DFT results

An In atom (neighbours O at 2.15, 2.16, 2.18, 2.22, 2.22 and 2.27 Å; nearest metal In at 3.25 Å; 2.56 Å from the defect) at interstitial H (charge +1; as a hydroxyl; nearest metals In at 2.5 Å, In at 2.6 Å, In at 2.8 Å, In at 2.9 Å and In at 2.9 Å) in a-InGaO (In:Ga = 3:1) was studied in r2SCAN (remark: not checked against measurements; a learned potential made the glass; without the cell's charged background, about 0.2 eV higher per unit of positive charge; with the core hole its sign may differ), where its initial-state In 1s binding-energy shift (relative to its element's mean in the defect-free film) equals 0.25 eV and its initial-state In 1s binding-energy shift (relative to the same atom without the defect) equals 0.41 eV. Within r2SCAN, an In atom (neighbours O at 2.01, 2.06, 2.11 and 2.17 Å; nearest metal In at 3.39 Å) in low-density non-crystalline InGaZnO4 (mass density 5.24 g/cm³) (defect-free, quenched sample 2) (remark: not checked against measurements; a learned potential made the glass) is found to have an initial-state In 1s binding-energy shift (relative to its element's mean in the defect-free film) of 0.17 eV. Within r2SCAN, an In atom (bonded to 5 O; to 6 O without the defect; 2.52 Å from the defect) at an O vacancy (charge 0; the missing O was bonded to 2 In, 1 Ga and 1 Zn; nearest metals In at 1.4 Å, Ga at 1.7 Å, Zn at 2.5 Å, In at 2.5 Å and In at 3.7 Å) in amorphous 3:1:1 indium-gallium-zinc oxide (remark: not checked against measurements; a learned potential made the glass; with the core hole its sign may differ) is found to have an initial-state In 1s binding-energy shift (relative to its element's mean in the defect-free film) of -0.01 eV and an initial-state In 1s binding-energy shift (relative to the same atom without the defect) of 0.32 eV. An In atom (bonded to 6 O; 3.63 Å from the defect) at an O vacancy holding two H (charge 0; as two H on metals; the missing O was bonded to 4 In; nearest metals In at 2.2 Å, In at 2.2 Å, In at 2.2 Å, In at 2.3 Å and In at 3.7 Å) in amorphous In-Ga-Zn oxide (In:Ga:Zn = 4:1:1) was studied in r2SCAN (remark: not checked against measurements; a learned potential made the glass; includes a lasting rearrangement of the glass; with the core hole its sign may differ), where its initial-state In 1s binding-energy shift (relative to its element's mean in the defect-free film) equals -0.36 eV and its initial-state In 1s binding-energy shift (relative to the same atom without the defect) equals 0.21 eV. Within r2SCAN, an In atom (bonded to 5 O; 3.00 Å from the defect) at an O vacancy (charge +2; the missing O was bonded to 2 In and 1 Ga; nearest metals In at 2.4 Å, Ga at 2.6 Å, Ga at 2.8 Å, In at 3.0 Å and Ga at 3.2 Å) in amorphous In-Ga-Zn oxide (In:Ga:Zn = 1:2:1) (remark: not checked against measurements; a learned potential made the glass; without the cell's charged background, about 0.2 eV higher per unit of positive charge; with the core hole its sign may differ) is found to have an initial-state In 1s binding-energy shift (relative to its element's mean in the defect-free film) of 0.22 eV and an initial-state In 1s binding-energy shift (relative to the same atom without the defect) of 0.20 eV. An In atom (bonded to 4 O; to 5 O without the defect; 3.24 Å from the defect) at an O vacancy (charge +2; the missing O was bonded to 3 In; nearest metals In at 2.3 Å, In at 2.5 Å, In at 3.0 Å, In at 3.2 Å and In at 3.3 Å) in amorphous 5:1:6 indium-gallium-zinc oxide was studied in r2SCAN (remark: not checked against measurements; a learned potential made the glass; includes a lasting rearrangement of the glass; without the cell's charged background, about 0.2 eV higher per unit of positive charge; with the core hole its sign may differ), where its initial-state In 1s binding-energy shift (relative to its element's mean in the defect-free film) equals 0.48 eV and its initial-state In 1s binding-energy shift (relative to the same atom without the defect) equals 0.57 eV. An In atom (bonded to 5 O; 4.00 Å from the defect) at an O vacancy holding one H (charge +1; as H on metal; the missing O was bonded to 3 In and 1 Zn; nearest metals Zn at 2.2 Å, In at 2.2 Å, In at 2.3 Å, In at 2.3 Å and Zn at 3.4 Å) in a-InZnO (In:Zn = 2:1) was studied in r2SCAN (remark: not checked against measurements; a learned potential made the glass; without the cell's charged background, about 0.2 eV higher per unit of positive charge; with the core hole its sign may differ), where its initial-state In 1s binding-energy shift (relative to its element's mean in the defect-free film) equals 0.33 eV and its initial-state In 1s binding-energy shift (relative to the same atom without the defect) equals 0.05 eV. Within r2SCAN, an In atom (bonded to 5 O; 3.52 Å from the defect) (the higher in shift of 2 such) at an O vacancy holding two H (charge 0; as two H on metals; the missing O was bonded to 2 In, 1 Ga and 1 Zn; nearest metals Ga at 2.2 Å, Zn at 2.2 Å, In at 2.2 Å, In at 2.3 Å and In at 3.6 Å) in amorphous 10:1:1 indium-gallium-zinc oxide (remark: not checked against measurements; a learned potential made the glass; with the core hole its sign may differ) is found to have an initial-state In 1s binding-energy shift (relative to its element's mean in the defect-free film) of 0.23 eV and an initial-state In 1s binding-energy shift (relative to the same atom without the defect) of -0.02 eV. Within r2SCAN, an In atom (bonded to 6 O; 3.98 Å from the defect) at an O vacancy holding one H (charge +1; as H on metal; the missing O was bonded to 1 In and 2 Ga; nearest metals Ga at 2.1 Å, Ga at 2.5 Å, In at 3.1 Å, Ga at 3.2 Å and Ga at 3.6 Å) in amorphous In-Ga oxide (In:Ga = 2:1) (remark: not checked against measurements; a learned potential made the glass; without the cell's charged background, about 0.2 eV higher per unit of positive charge; with the core hole its sign may differ) is found to have an initial-state In 1s binding-energy shift (relative to its element's mean in the defect-free film) of -0.01 eV and an initial-state In 1s binding-energy shift (relative to the same atom without the defect) of 0.04 eV. Within r2SCAN, an In atom (bonded to 6 O; 3.65 Å from the defect) at interstitial H (charge -1; as a hydroxyl; nearest metals Zn at 2.4 Å, In at 2.6 Å, Zn at 2.6 Å, In at 2.7 Å and Zn at 2.9 Å) in amorphous 5:1:3 indium-gallium-zinc oxide (remark: not checked against measurements; a learned potential made the glass; it may ionize in a larger cell; metals trap two of the electrons, and in HSE06 such forms are almost never as stable as charge +1; includes a lasting rearrangement of the glass; without the cell's charged background, about 0.2 eV higher per unit of positive charge; with the core hole its sign may differ) is found to have an initial-state In 1s binding-energy shift (relative to its element's mean in the defect-free film) of 0.04 eV and an initial-state In 1s binding-energy shift (relative to the same atom without the defect) of 0.12 eV. Within r2SCAN, an In atom (bonded to 6 O; 3.47 Å from the defect) at interstitial H (charge -1; as a hydroxyl; nearest metals In at 2.6 Å, In at 2.8 Å, Zn at 2.8 Å, In at 2.9 Å and Zn at 3.0 Å) in amorphous In-Ga-Zn oxide (In:Ga:Zn = 4:2:3) (remark: not checked against measurements; a learned potential made the glass; it may ionize in a larger cell; metals trap two of the electrons, and in HSE06 such forms are almost never as stable as charge +1; without the cell's charged background, about 0.2 eV higher per unit of positive charge; with the core hole its sign may differ) is found to have an initial-state In 1s binding-energy shift (relative to its element's mean in the defect-free film) of -0.06 eV and an initial-state In 1s binding-energy shift (relative to the same atom without the defect) of 0.09 eV. An In atom (bonded to 5 O; 3.26 Å from the defect) at interstitial H (charge +1; as a hydroxyl; nearest metals In at 2.6 Å, In at 2.6 Å, In at 2.7 Å, In at 3.1 Å and In at 3.3 Å) in amorphous 3:1:2 indium-gallium-zinc oxide was studied in r2SCAN (remark: not checked against measurements; a learned potential made the glass; without the cell's charged background, about 0.2 eV higher per unit of positive charge; with the core hole its sign may differ), where its initial-state In 1s binding-energy shift (relative to its element's mean in the defect-free film) equals 0.04 eV and its initial-state In 1s binding-energy shift (relative to the same atom without the defect) equals 0.05 eV. Within r2SCAN, an In atom (with a share of the trapped electrons; neighbours O at 2.05, 2.19 and 2.21 Å; nearest metal Zn at 2.64 Å; 4.04 Å from the defect) at interstitial H (charge -1; as a hydroxyl; nearest metals Zn at 2.4 Å, Zn at 2.6 Å, Zn at 2.7 Å, Zn at 2.7 Å and Zn at 2.9 Å) in a-InZnO (In:Zn = 1:1) (remark: not checked against measurements; a learned potential made the glass; it may ionize in a larger cell; metals trap two of the electrons, and in HSE06 such forms are almost never as stable as charge +1; includes a lasting rearrangement of the glass; without the cell's charged background, about 0.2 eV higher per unit of positive charge; with the core hole its sign may differ) is found to have an initial-state In 1s binding-energy shift (relative to its element's mean in the defect-free film) of 0.01 eV and an initial-state In 1s binding-energy shift (relative to the same atom without the defect) of 0.15 eV. Within r2SCAN, an In atom (bonded to 6 O; to 5 O without the defect; 3.12 Å from the defect) at interstitial H (charge -1; as H on metal; nearest metals Ga at 1.8 Å, In at 2.0 Å, In at 2.7 Å, In at 3.1 Å and In at 3.4 Å) in a-InGaO (In:Ga = 1:1) (remark: not checked against measurements; a learned potential made the glass; usually not the lowest form at this charge; includes a lasting rearrangement of the glass; without the cell's charged background, about 0.2 eV higher per unit of positive charge; with the core hole its sign may differ) is found to have an initial-state In 1s binding-energy shift (relative to its element's mean in the defect-free film) of 0.30 eV and an initial-state In 1s binding-energy shift (relative to the same atom without the defect) of 0.06 eV. An In atom (neighbours O at 2.04, 2.11, 2.11, 2.14 and 2.17 Å; nearest metal In at 3.10 Å; 2.07 Å from the defect) at an O vacancy (charge +2; the missing O was bonded to 3 In; nearest metals In at 2.1 Å, In at 2.1 Å, In at 2.3 Å, In at 3.5 Å and In at 3.6 Å) in amorphous In2O3 (a-In2O3) was studied in r2SCAN (remark: not checked against measurements; a learned potential made the glass; includes a lasting rearrangement of the glass; without the cell's charged background, about 0.2 eV higher per unit of positive charge; with the core hole its sign may differ), where its initial-state In 1s binding-energy shift (relative to its element's mean in the defect-free film) equals -0.22 eV and its initial-state In 1s binding-energy shift (relative to the same atom without the defect) equals -0.63 eV. An In atom (with a share of the trapped electrons; neighbours O at 2.08, 2.17, 2.18 and 2.22 Å; nearest metal Zn at 2.65 Å; 1.86 Å from the defect) at an O vacancy (charge 0; the missing O was bonded to 3 In and 1 Zn; nearest metals Zn at 1.8 Å, In at 1.9 Å, In at 2.1 Å, In at 2.2 Å and In at 3.6 Å) in amorphous In-Ga-Zn oxide (In:Ga:Zn = 2:1:1) was studied in r2SCAN (remark: not checked against measurements; a learned potential made the glass; includes a lasting rearrangement of the glass; with the core hole its sign may differ), where its initial-state In 1s binding-energy shift (relative to its element's mean in the defect-free film) equals 0.14 eV and its initial-state In 1s binding-energy shift (relative to the same atom without the defect) equals 0.19 eV.